First-principles data

## C12H10Cl2HgN2O4 in No. 2, pressurized to 0.5 GPa
rVV10 results
CBM effective mass: 4.15 m0

## cadmium metagermanate in No. 167
r2SCAN+D3(BJ) results
CBM effective mass: 0.21 m0

## chalcopyrite cadmium silicon arsenide, under uniaxial strain of -2% in the [001] direction
PBEsol results
CBM effective mass: 0.05 m0

## MgSn3O4 in No. 107, sheared by +1.2% between the [110] and [001] axes
rev-vdW-DF2 results
CBM effective mass: 0.49 m0

## CaSnBr4 in No. 12
rev-vdW-DF2 results
CBM effective mass: 0.56 m0

## C6H12S2 in P-1
rVV10 results
remark: doubtful
CBM effective mass: 4.99 m0

## α-germanium selenide in No. 62
TM results
CBM effective mass: 0.26 m0

## La2S2HF in P-6m2, on the lattice of La2Se2HF
HSE06 results
CBM effective mass: 0.44 m0

## Li3LaAs2 in No. 164
PBEsol results
CBM effective mass: 0.26 m0

## MgPb2ZnTe4 in Pmm2
SCAN results
CBM effective mass: 0.30 m0

## arsenic triselenide in No. 12
GLLB-SC results
CBM effective mass: 0.17 m0
lab value: As2Se3 (phase not stated): electron mass 0.36 m_e

## Hf3Pt2NiSi3 in No. 156
HSE06 results
CBM effective mass: 0.87 m0

## Na3ClBr2 in No. 164
PBEsol results
CBM effective mass: 0.33 m0

## MgMnSe2 in No. 115, under biaxial strain of +1% in the (001) plane
TASK results
CBM effective mass: 1.49 m0

## CdZn4S2Se3 in No. 44, -3% (100) biaxial strain, out-of-plane dimension fixed
r²SCAN results
CBM effective mass: 0.16 m0

## SrPbSn2O6 in I-42m, -1.5% biaxial strain in the (100) plane
PBEsol results
CBM effective mass: 0.42 m0

## Se in C2221, -1% uniaxial strain along [010]
HSE06+D3(BJ) results
CBM effective mass: 0.73 m0

## C16H4Cl4P4 in P-1
rVV10 results
remark: doubtful
CBM effective mass: 1.41 m0

## Cs2AlInC4O12 in No. 2
SCAN results
remark: doubtful
CBM effective mass: 1.04 m0

## InGa3S4 in No. 160
rev-vdW-DF2 results
CBM effective mass: 0.17 m0

## C2H10BN in No. 14, pressurized to 3 GPa
r2SCAN+D3(BJ) results
CBM effective mass: 0.93 m0

## AgCuAl2S4 in No. 121, under biaxial strain of +0.5% in the (001) plane
HSE06 results
CBM effective mass: 0.25 m0

## perovskite KZnF3 in Pm-3m, +2.4% biaxial strain in the (110) plane
WC results
CBM effective mass: 0.44 m0

## C2H6Hg in No. 14, sheared by +1.12% between the [001] and [010] axes
r2SCAN+D3(BJ)-ATM results
CBM effective mass: 0.80 m0